DFT results

1. NbPtS₂Se₂ in P2/m, monoclinic: PBE+D3(BJ) DOS near EF (about ±0.2 eV) 0.648 states/eV per atom
2. germanium in P6₃/mmc, hexagonal: GGA-PBEsol DOS near EF (about ±0.2 eV) 0.448 states/eV per atom
3. intermetallic La₂Pt₃Pd₃ in P4̄m2, tetragonal: AM05 (remark: doubtful) DOS near EF (about ±0.2 eV) 0.489 states/eV per atom
4. cobalt vanadium oxide CoVO₄ in Cmmm, orthorhombic, (010) plane strained biaxially by -1%: GGA-PBEsol DOS near EF (about ±0.2 eV) 0.495 states/eV per atom, strain energy Es 4.159 meV/atom, average in-plane stress (σxx + σyy)/2 (tensile > 0) -7.154 GPa
5. Zr₂CSn MAX phase: GGA-PBE DOS near EF (about ±0.2 eV) 0.412 states/eV per atom
6. intermetallic AgCu in P3m1, trigonal: AM05 DOS near EF (about ±0.2 eV) 0.291 states/eV per atom, mean Fermi speed 11.17 10⁵ m/s
7. intermetallic TaRu₂Co in P4/mmm, tetragonal: GGA-PBEsol DOS near EF (about ±0.2 eV) 1.111 states/eV per atom, mean Fermi speed 3.748 10⁵ m/s
8. copper tin phosphide CuSnP₂ in I4̄2d, tetragonal: optB86b-vdW DOS near EF (about ±0.2 eV) 0.489 states/eV per atom